{"compound": "CoMnThAs2", "space_group": "I4/mmm, no. 139", "method": "DFT (r2SCAN)", "ΔEf [eV atom⁻¹]": -0.74}
{"compound": "InCuP2S6", "space_group": "Cc, no. 9", "method": "DFT-PBE", "calculated smallest direct band-gap energy Eg,dir [eV]": 1.45}
{"compound": "Rb2Mg2BiSb", "space_group": "P4mm", "method": "rev-vdW-DF2", "mass density [g/cm^3]": 4.41, "formation energy with respect to competing phases [meV per atom]": 2}
{"compound": "Sm2O3", "space_group": "C2/m", "method": "hybrid DFT (HSE06)", "remark": "4f levels left out", "calculated VBM–CBM gap [eV]": 5.33, "experiment": "Sm2O3 (B-form, C2/m): optical gap = 5.04 eV (film, 298 K, UV absorption edge)"}
{"compound": "HfMnO4", "space_group": "P2/c, no. 13", "method": "r2SCAN+rVV10", "ΔEf [eV atom⁻¹]": -2.92}
{"compound": "LiHF2", "space_group": "R-3m, no. 166", "method": "hybrid DFT (HSE06)", "ΔEf [eV atom⁻¹]": -2.41, "experiment": "formation enthalpy = -945.3 kJ/mol (298 K)"}
{"compound": "Li2C2O4", "space_group": "P-1", "method": "DFT (r2SCAN)", "mass density [g/cm^3]": 2.17, "formation energy with respect to competing phases [meV per atom]": 65, "crystal binding energy relative to isolated atoms [eV atom⁻¹]": 5.43}
{"compound": "MnThSi", "space_group": "P4/nmm, no. 129", "method": "DFT (r2SCAN)", "energy change from FM to the most stable non-FM ordering [meV per magnetic atom]": -145}